Simulation summary

| formula | symmetry | functional | remark | enthalpy of formation [eV/atom] | lab value |
|---|---|---|---|---|---|
| Pb2CdHgSe4 | I-42m | r²SCAN | - | -0.4 | - |
| CuRuF6 | P-31c | GGA-PBEsol | - | -1.6 | - |
| C5FeSe5 | C2/c | r²SCAN | doubtful: it includes the strain energy of another functional's geometry | 1.0 | - |
| Al3ReZr3Si2 | P-62m | GGA-PBEsol | - | -0.6 | - |
| NiWAs2 | P63/mmc | r²SCAN+rVV10 | - | -0.2 | - |
| AlWGe | I4mm | PBEsol+SOC | - | -0.1 | - |
| anti-Ruddlesden–Popper Bi2Ca4O | - | vdW-DF-C09 | - | -1.7 | - |
| cadmium gallate | R3m | r²SCAN | - | -1.8 | CdGa2O4 (Fd-3m): formation enthalpy -324.1 kcal/mol, or -2.008 eV/atom (298 K) |
| BiSnTl | R3m | GGA-PBEsol | - | 0.0 | - |
| Ru2Si | P6_3/mmc | GGA-PBEsol | - | -0.2 | - |
| Rh2CrMg | P4/mmm | PET-OMat-S (machine-learned potential) | - | -0.3 | - |
| CuCo7 | Fm-3m | WC | doubtful: it includes the strain energy of another functional's geometry | 0.1 | - |